First-principles data

* LuCo₃O₆ (Pnma, no. 62): DFT (r2SCAN) net magnetization 0.00 μB per atom